r2SCAN+D4 gives cubic Ca3F8Mg [Pm-3m, no. 221] (remark: doubtful: it includes the strain energy of another functional's geometry) an enthalpy of mixing ΔH_mix from the Fm-3m end members CaF2 and MgF2 of 35.30 meV atom⁻¹.
PBEsol0 predicts that the neutral Te vacancy (site 3 of 5) in triclinic ordered BiSbTe2.5Se0.5 [P1, no. 1] (30-atom supercell) has a calculated widest gap in the density of states around EF of 1.258 eV and a calculated E_gap (HOMO-LUMO) of 1.258 eV.